Sc-Zr-Ga compound Sc₂ZrGa (space group P4/mmm, No. 123) by SG4 -> density of states within about 0.2 eV of the Fermi energy 0.949 states/eV per atom, average v_F 2.786 10⁵ m/s, direction-averaged Drude plasma frequency 3.808 eV, Drude ħω_p (ab-plane component) 4.193 eV, direction-averaged ρλ 12.39 10⁻¹⁶ Ω m², in-plane ρλ product 10.49 10⁻¹⁶ Ω m²
Zn₂OSe (space group P3m1, No. 156), at a pressure of 1 GPa by HSE -> calculated band gap 0.00 eV
Ru₂Al₂Ge (ruthenium aluminum germanide) (space group P3̄m1, No. 164) by GGA-PBEsol -> lowest optical-branch frequency at the BZ center (negative for an imaginary mode) 102.0 cm^-1
Al₂Se₂S (space group Cm, No. 8) by r²SCAN+D3(BJ) -> average volume per atom 21.7 Å^3/atom
Mg4IrCu3 (space group P4/mmm) by GGA-PBEsol -> lowest optical-branch frequency at the BZ center (negative for an imaginary mode) 31.34 cm^-1, phonon contribution to the basal-plane electrical resistivity at 300 K 8.789 μΩ-cm, 300 K lattice-scattering resistivity along c 12.22 μΩ-cm, electron-phonon coupling strength λ 0.323, 300 K electron mean free path 11.72 nm
Hg₃SSe₂ (space group P3m1, No. 156) by GAM -> average volume per atom 31.3 Å^3/atom
Na₈Se₃S (space group Pm3̄m, No. 221) by GGA-PBEsol -> Voigt–Reuss–Hill shear modulus 16.08 GPa, E_VRH 40.20 GPa, highest Γ-point phonon frequency of the simulation cell 234.6 cm^-1, energy of mixing ΔE_mix (reference states: Na₂S and Na₂Se, both in space group Fm3̄m) 2.957 meV/atom, Poisson's ratio (Hill) 0.250, polycrystalline P-wave velocity 4.387 km/s
Mg5Y3 (space group I4/mmm) by PET-OMAD-S (machine-learned potential) -> lowest optical-branch frequency at the BZ center (negative for an imaginary mode) 84.57 cm^-1